Simulation summary

Compound	System	Functional	Remark	Result
a free-standing (111) film of 6 cation layers cut from polar orthorhombic (Pca21) HfO2	polar axis c, bare	LDA on r2SCAN+rVV10 geometries	not checked against measurements	ΔE_bulk of the parent phase relative to the m-phase (P21/c) 48.6 meV per cation; electron potential energy in vacuum outside the positive polar surface minus that outside the negative one -2.46 eV
free-standing (112) slab of tetragonal (P42/nmc) Hf₀.₅Zr₀.₅O₂ with 8 cation layers	2×1 periodicity, adsorbate-free, plane-by-plane Hf/Zr alternation, hkl relative to a 3.6 × 3.6 × 5.2 Å cell	r2SCAN+rVV10	not checked against measurements	ΔE_bulk of the parent phase relative to the m-phase (P21/c) 94.9 meV per cation
freestanding (111)-oriented ZrO₂ thin film 5 cation layers thick, cut from the ferroelectric orthorhombic Pca2_1 phase	polar axis ∥ c, 1×2 cell (92 Å²), OH⁻ adsorption on the (+) face and H⁺ adsorption on the (−) face, 3 each per cell	r2SCAN+rVV10	not checked against measurements	ΔE_bulk of the parent phase relative to the m-phase (P21/c) 34.8 meV per cation